{"formula": "nitrosyl fluoride", "sg": "P2_12_12_1, #19", "xc": "SevenNet-0+D3(BJ) (machine-learned potential)", "remark": "doubtful: it relaxed to a cell whose proportions differ from the given one's by over 8%", "G_Hill [GPa]": 6.92, "aggregate Young's modulus Y (VRH) [GPa]": 18.13, "ν_VRH": 0.309}